First-principles data

| Compound | System | Method | Remark | Infrared intensity (per cell, field normal to the surface) [km/mol] |
|---|---|---|---|---|
| hydroxylated α-cristobalite SiO2(101) (single silanols, 4.9 OH/nm²) | band of the Si-O stretch of OH bonded to Si (mixed with the bend of OH bonded to Si; motion of the slab's own bonds; 5 modes per cell) at the reacting site before the step O-H* + Ru(EtCp)(dmpd) → O-Ru(dmpd)* + EtCpH (dmpd = 2,4-dimethylpentadienyl), 1.6 nm² surface cell | rev-vdW-DF2 | not checked against measurements | 320 |